Calculated properties

1. CaNiO2 (space group P4/mmm), at 12 GPa: DFT-LDA magnetization M 0.06 μ_B/atom
2. tetragonal GdSH (space group P4/nmm), at p = 4 GPa: DFT (r2SCAN) V/N 15.2 Å^3/atom
3. Ti2Co3Ag2 (space group R3m): SevenNet-l3i5 (machine-learned potential) V/N 14.6 Å^3/atom
4. moganite (silicon dioxide) (space group C2/c), uniaxial strain ε = -3% along [100]: DFT (PBEsol) elastic strain energy 3.100 meV atom⁻¹, applied uniaxial stress (σ > 0 for tension) -2.202 GPa
5. Ni2PtAl3 (space group P3m1): PET-MAD-S 1.6 (machine-learned potential) V/N 13.4 Å^3/atom
6. tetragonal intermetallic NbIr2Al5 (space group I4/mmm): DFT (r2SCAN) V/N 14.9 Å^3/atom
7. tetragonal intermetallic Ba2Zn7Al (space group P-4m2): PET-OMat-S (machine-learned potential) C44 21.68 GPa, ν (Hill average) 0.333, polycrystalline longitudinal sound velocity 3.241 km s⁻¹, shear sound speed (polycrystalline) 1.623 km s⁻¹, Debye temperature derived from elastic moduli 191.1 K
8. trigonal Fe6CN2 (space group P-31m): OFR2 (remark: doubtful: it includes the strain energy of another functional's geometry) formation energy per atom -0.05 eV/atom